{"formula": "the reaction SiICH3* → CH3* + SiI* on Si-terminated Mo3Si(110)", "xc": "harmonic transition-state theory on optB88-vdW//rev-vdW-DF2", "remark": "the same calculation in rev-vdW-DF2 missed its lab check on barriers", "log10(k_1/s⁻¹), forward step, T = 200 °C": -2.2, "log10(k_1/s⁻¹), forward step, T = 300 °C": 0.4, "log10(k_1/s⁻¹), forward step, T = 400 °C": 2.2, "log10 k_b (s⁻¹ per site, unit coverages) at 300 °C": 3.3}
{"formula": "surface step CH3C(O)CHCHCHCH* + O* → CH2C(O)CHCHCHCH* + OH* on the (111) face of rhodium", "xc": "harmonic transition-state theory on optB88-vdW//rev-vdW-DF2", "remark": "the same calculation in rev-vdW-DF2 missed its lab check on barriers; the barrier may be too low, as DFT didn't follow the whole path", "log10(k_f/s⁻¹) at 200 °C, per site at unit coverages": 2.5, "log10(k_f/s⁻¹) at 300 °C, per site at unit coverages": 4.3, "log10(k_f/s⁻¹) at 400 °C, per site at unit coverages": 5.6, "log10 k_b (s⁻¹ per site, unit coverages) at 300 °C": 4.5}
{"formula": "the reaction SiN(C(CH3)(NCH3))(CH3)* → Me-amd* + Si* on Si-terminated MnP-type RhSi(011) (axes b < a < c)", "case": "Me-amd: N,N'-dimethylacetamidinate", "xc": "harmonic transition-state theory on RPBE//rev-vdW-DF2", "log10(k_1/s⁻¹), forward step, T = 200 °C": 1.5, "log10(k_1/s⁻¹), forward step, T = 300 °C": 3.4, "log10(k_1/s⁻¹), forward step, T = 400 °C": 4.7, "log10 k_b (s⁻¹ per site, unit coverages) at 300 °C": 5.1}
{"formula": "loss of one Cl atom from adsorbed Al(C2H5)3Cl to the Al/Rh-terminated RhAl(110) surface, leaving Al(C2H5)3* and Cl*", "xc": "harmonic transition-state theory on RPBE//rev-vdW-DF2", "remark": "the barrier may be too low, as DFT didn't follow the whole path", "log10(k_1/s⁻¹), forward step, T = 200 °C": 10.3, "log10(k_1/s⁻¹), forward step, T = 300 °C": 10.8, "log10(k_1/s⁻¹), forward step, T = 400 °C": 11.2, "log10 k_b (s⁻¹ per site, unit coverages) at 300 °C": 9.3}
{"formula": "reaction hfac* → CF3C(O)CC(CF3)O* + H* on Al-terminated θ-CuAl2(001)", "case": "hfac: hexafluoroacetylacetonate", "xc": "harmonic transition-state theory on RPBE//rev-vdW-DF2", "remark": "the surface itself rearranges; the saddle has no imaginary mode on a rigid slab; a much lower path may exist", "log10(k_1/s⁻¹), forward step, T = 200 °C": -7.2, "log10(k_1/s⁻¹), forward step, T = 300 °C": -3.6, "log10(k_1/s⁻¹), forward step, T = 400 °C": -1.1}
{"formula": "Al(CH2CHCH2)(CH3)2* → Al(CH3)2* + CH2CHCH2* on Al/Ir-terminated IrAl(110)", "xc": "harmonic transition-state theory on r2SCAN+rVV10//rev-vdW-DF2", "remark": "the same calculation in rev-vdW-DF2 missed its lab check on barriers", "log10(k_1/s⁻¹), forward step, T = 200 °C": 9.1, "log10(k_1/s⁻¹), forward step, T = 300 °C": 9.8, "log10(k_1/s⁻¹), forward step, T = 400 °C": 10.3, "log10 k_b (s⁻¹ per site, unit coverages) at 300 °C": 5.9, "log₁₀ of the surface reaction probability per collision from the gas phase at 300 °C": 0.0}
{"formula": "reaction cyclo[C(CHCH3)CHCHCHCHCH]* → cyclo[C(CHCH2)CHCHCHCHCH]* + H* on Ru(0001) precovered with 2.0 CN per nm²", "case": "periodic surface cell of 1.02 square nanometres", "xc": "harmonic transition-state theory on optB88-vdW//rev-vdW-DF2", "remark": "the same calculation in rev-vdW-DF2 missed its lab check on clean surfaces' barriers", "log10(k_1/s⁻¹), forward step, T = 200 °C": 5.7, "log10(k_1/s⁻¹), forward step, T = 300 °C": 7.0, "log10(k_1/s⁻¹), forward step, T = 400 °C": 7.9, "log10 k_b (s⁻¹ per site, unit coverages) at 300 °C": 4.5}
{"formula": "Al(CH3)2* + TiBr4* -> Al(CH3)2Br* + TiBr3* on γ-TiAl(110) with Al termination", "xc": "harmonic transition-state theory on rev-vdW-DF2", "remark": "this method missed its lab check on barriers; a lower minimum lies just before the saddle", "log10(k_f/s⁻¹) at 200 °C, per site at unit coverages": 11.5, "log10(k_f/s⁻¹) at 300 °C, per site at unit coverages": 11.6, "log10(k_f/s⁻¹) at 400 °C, per site at unit coverages": 11.7}
{"formula": "reaction Co(iPr-dad)* → Co(CH3CH(CH3)NCHCHNC(CH3)CH3)* + H* on Al/Co-terminated CoAl(110)", "case": "iPr-dad: 1,4-diisopropyl-1,4-diazabutadiene", "xc": "harmonic transition-state theory on rev-vdW-DF2", "remark": "this method missed its lab check on barriers", "log10(k_1/s⁻¹), forward step, T = 200 °C": 12.5, "log10(k_1/s⁻¹), forward step, T = 300 °C": 12.6, "log10(k_1/s⁻¹), forward step, T = 400 °C": 12.6, "log10 k_b (s⁻¹ per site, unit coverages) at 300 °C": 8.0}
{"formula": "loss of one H atom from adsorbed CH2CCH to the Co/Si-terminated CoSi2(110) surface, leaving CHCCH* and H*", "xc": "harmonic transition-state theory on rev-vdW-DF2", "remark": "this method missed its lab check on barriers", "log10(k_1/s⁻¹), forward step, T = 200 °C": 3.8, "log10(k_1/s⁻¹), forward step, T = 300 °C": 5.5, "log10(k_1/s⁻¹), forward step, T = 400 °C": 6.7, "log10 k_b (s⁻¹ per site, unit coverages) at 300 °C": 9.6}
{"formula": "loss of one H atom from adsorbed SiHCH3 to the Ni/Si-terminated NiSi(111) surface, leaving SiCH3* and H*", "xc": "harmonic transition-state theory on r2SCAN+rVV10//rev-vdW-DF2", "remark": "the same calculation in rev-vdW-DF2 missed its lab check on barriers; the surface itself rearranges; the saddle is mainly another motion than the bond's breaking", "log10(k_1/s⁻¹), forward step, T = 200 °C": 10.7, "log10(k_1/s⁻¹), forward step, T = 300 °C": 11.1, "log10(k_1/s⁻¹), forward step, T = 400 °C": 11.4, "log10 k_b (s⁻¹ per site, unit coverages) at 300 °C": 1.1}
{"formula": "surface step MoO(CH3)Cl2* + H* → MoOCl2* + CH4* on the (110) face of molybdenum", "xc": "harmonic transition-state theory on r2SCAN+rVV10//rev-vdW-DF2", "remark": "the same calculation in rev-vdW-DF2 missed its lab check on barriers; a bond is so stretched that an adsorbate may be little more than its pieces; a lower path, on which other bonds change too, may exist; the barrier may be far too high, as the path may not begin at the reactant's lowest pose; further bonds break past the saddle", "log10(k_f/s⁻¹) at 200 °C, per site at unit coverages": -4.5, "log10(k_f/s⁻¹) at 300 °C, per site at unit coverages": -1.4, "log10(k_f/s⁻¹) at 400 °C, per site at unit coverages": 0.7}
{"formula": "CCCC dissociation (CCCC* → 2 C2*) on the Si termination of PtSi(011) (b < a < c setting)", "xc": "harmonic transition-state theory on RPBE//rev-vdW-DF2", "log10(k_1/s⁻¹), forward step, T = 200 °C": -21.7, "log10(k_1/s⁻¹), forward step, T = 300 °C": -15.7, "log10(k_1/s⁻¹), forward step, T = 400 °C": -11.4, "log10 k_b (s⁻¹ per site, unit coverages) at 300 °C": 2.4}
{"formula": "the reaction cyclo[CCCH2CHCCHCH2CH]* → cyclo[CCCH2CHCCCH2CH]* + H* on Ir(111)", "xc": "harmonic transition-state theory on RPBE//rev-vdW-DF2", "log10(k_1/s⁻¹), forward step, T = 200 °C": 6.9, "log10(k_1/s⁻¹), forward step, T = 300 °C": 8.0, "log10(k_1/s⁻¹), forward step, T = 400 °C": 8.8, "log10 k_b (s⁻¹ per site, unit coverages) at 300 °C": 6.5}
{"formula": "SiBrCl3(ads) → SiBrCl2(ads) + Cl(ads) on Si-terminated NbSi2(10-12)", "xc": "harmonic transition-state theory on optB88-vdW//rev-vdW-DF2", "remark": "the same calculation in rev-vdW-DF2 missed its lab check on barriers", "log10(k_1/s⁻¹), forward step, T = 200 °C": 7.6, "log10(k_1/s⁻¹), forward step, T = 300 °C": 8.4, "log10(k_1/s⁻¹), forward step, T = 400 °C": 9.0, "log10 k_b (s⁻¹ per site, unit coverages) at 300 °C": -2.0, "log₁₀ of the surface reaction probability per collision from the gas phase at 300 °C": -3.7}
{"formula": "the reaction CCCC* → CCC* + C* on Al/Ni-terminated NiAl(110)", "xc": "harmonic transition-state theory on RPBE//rev-vdW-DF2", "log10(k_1/s⁻¹), forward step, T = 200 °C": -3.1, "log10(k_1/s⁻¹), forward step, T = 300 °C": -0.4, "log10(k_1/s⁻¹), forward step, T = 400 °C": 1.5, "log10 k_b (s⁻¹ per site, unit coverages) at 300 °C": 1.4}
{"formula": "loss of one H atom from adsorbed CH3CH2CH2CH3 to the N/Ti-terminated TiN(100) surface, leaving CH3CH2CH2CH2* and H*", "xc": "harmonic transition-state theory on RPBE//rev-vdW-DF2", "remark": "the reactant is unbound in this method, so this means little", "log10(k_1/s⁻¹), forward step, T = 200 °C": -5.4, "log10(k_1/s⁻¹), forward step, T = 300 °C": -2.5, "log10(k_1/s⁻¹), forward step, T = 400 °C": -0.4}
{"formula": "CHC(C)CHCHC(ads) → CHCHC(ads) + CHCC(ads) on NiSi2(111) with Si termination", "xc": "harmonic transition-state theory on RPBE//rev-vdW-DF2", "remark": "the surface itself rearranges", "log10(k_1/s⁻¹), forward step, T = 200 °C": 2.0, "log10(k_1/s⁻¹), forward step, T = 300 °C": 3.9, "log10(k_1/s⁻¹), forward step, T = 400 °C": 5.3, "log10 k_b (s⁻¹ per site, unit coverages) at 300 °C": 5.9}
{"formula": "dissociation of adsorbed SiHCl2 into adsorbed SiHCl and Cl on W(110)", "xc": "harmonic transition-state theory on optB88-vdW//rev-vdW-DF2", "remark": "the same calculation in rev-vdW-DF2 missed its lab check on barriers; the saddle is mainly another motion than the bond's breaking", "log10(k_1/s⁻¹), forward step, T = 200 °C": 12.1, "log10(k_1/s⁻¹), forward step, T = 300 °C": 12.2, "log10(k_1/s⁻¹), forward step, T = 400 °C": 12.2, "log10 k_b (s⁻¹ per site, unit coverages) at 300 °C": 3.9}
{"formula": "surface step Ta(CH3)3Cl* + AlH(CH3)2Cl* → TaH(CH3)3Cl* + Al(CH3)2Cl* on the aluminum-terminated (110) face of Al3Ta", "xc": "harmonic transition-state theory on rev-vdW-DF2", "remark": "this method missed its lab check on barriers", "log10(k_f/s⁻¹) at 200 °C, per site at unit coverages": 1.1, "log10(k_f/s⁻¹) at 300 °C, per site at unit coverages": 2.9, "log10(k_f/s⁻¹) at 400 °C, per site at unit coverages": 4.2, "log10 k_b (s⁻¹ per site, unit coverages) at 300 °C": 3.4}
{"formula": "the reaction CH3NH2* → CH3NH* + H* on N-terminated ε-TaN(10-11)", "xc": "harmonic transition-state theory on optB88-vdW//rev-vdW-DF2", "remark": "the same calculation in rev-vdW-DF2 missed its lab check on barriers", "log10(k_1/s⁻¹), forward step, T = 200 °C": 5.5, "log10(k_1/s⁻¹), forward step, T = 300 °C": 6.8, "log10(k_1/s⁻¹), forward step, T = 400 °C": 7.7, "log10 k_b (s⁻¹ per site, unit coverages) at 300 °C": -3.8, "log₁₀ of the surface reaction probability per collision from the gas phase at 300 °C": 0.0}
{"formula": "the reaction AlH2(dmap)* → AlH2* + dmap* on Cu(111)", "case": "dmap: 1-dimethylamino-2-propoxide", "xc": "harmonic transition-state theory on optB88-vdW//rev-vdW-DF2", "remark": "the same calculation in rev-vdW-DF2 missed its lab check on barriers; only an estimate, as no saddle converged; further bonds break past the saddle", "log10(k_1/s⁻¹), forward step, T = 200 °C": -7.8, "log10(k_1/s⁻¹), forward step, T = 300 °C": -4.2, "log10(k_1/s⁻¹), forward step, T = 400 °C": -1.7, "log10 k_b (s⁻¹ per site, unit coverages) at 300 °C": 6.7, "log₁₀ of the surface reaction probability per collision from the gas phase at 300 °C": -8.1}
{"formula": "the reaction CH2C* → CHC* + H* on Ni(111)", "xc": "harmonic transition-state theory on rev-vdW-DF2", "remark": "this method missed its lab check on barriers", "log10(k_1/s⁻¹), forward step, T = 200 °C": 5.4, "log10(k_1/s⁻¹), forward step, T = 300 °C": 6.7, "log10(k_1/s⁻¹), forward step, T = 400 °C": 7.6, "log10 k_b (s⁻¹ per site, unit coverages) at 300 °C": 5.5}
{"formula": "the reaction H2O* → OH* + H* on Si-terminated C54-TiSi2(111)", "xc": "harmonic transition-state theory on r2SCAN+rVV10//rev-vdW-DF2", "remark": "the same calculation in rev-vdW-DF2 missed its lab check on barriers", "log10(k_1/s⁻¹), forward step, T = 200 °C": 7.1, "log10(k_1/s⁻¹), forward step, T = 300 °C": 8.0, "log10(k_1/s⁻¹), forward step, T = 400 °C": 8.6, "log10 k_b (s⁻¹ per site, unit coverages) at 300 °C": 1.1, "log₁₀ of the surface reaction probability per collision from the gas phase at 300 °C": -4.1}